First-principles data

compound	system	theory	remark	q_IAO(Cl) in the ground state [e]
a-SiO2-coated a-InGaZnO4	added Cl atom (bonded to 3 In at 2.57 to 2.67 Å; 1.5 Å into the amorphous InGaZnO4 from the interface) at an O vacancy with added Cl (charge +1; 1.5 Å into the amorphous InGaZnO4 from the interface) in a stack	HSE06 hybrid DFT	one small model of the interface	-0.21